First-principles data

RuO2 in P42/mnm, N at an interstitial site (N_i), lowest-energy site, kick-out configuration with N on the O site, N coordinated by 1 O, host O displaced from lattice sites, N referenced to N2 gas
functional: r2SCAN+rVV10 on rescaled r2SCAN geometries
remark: not checked against measurements; run without spin, though r2SCAN would give the crystal moments
solution energy (without zero-point energy): 3.80 eV
solution energy (with zero-point energy from r2SCAN): 3.83 eV

ZrB2 in P6/mmm, Cl trapped at a vacancy of B, Cl next to 3 B and 6 Zr, including the vacancy's formation, Cl taken from HCl with release of H2, removed B referred to the pure element
functional: RPBE on rescaled r2SCAN geometries
remark: not checked against measurements
solution energy (without zero-point energy): 8.90 eV
solution energy (with zero-point energy from r2SCAN): 8.90 eV

TiSi in Pnma, La-on-Si substitution (La_Si), chemical potentials bounded by the elemental phases or spontaneous vacancy formation, competing compounds not considered
functional: DFT (r2SCAN)
remark: not checked against measurements
solution energy (Ti-rich, La from bulk La): 3.57 eV
solution energy (Si-rich, La from bulk La): 5.18 eV

Mo2N in I41/amd, Li-on-Mo substitution (Li_Mo)
functional: PBEsol on r2SCAN geometries
remark: not checked against measurements; the host's order may not be its lowest; the perfect host can distort, which makes this less sure; may not be converged with the cell's size
solution energy (against bulk Li and bulk Mo): -0.89 eV